According to DFT (PBE), Mn6IrPt (P-6m2) has a C33 of 574.4 GPa and a C44 of 159.5 GPa.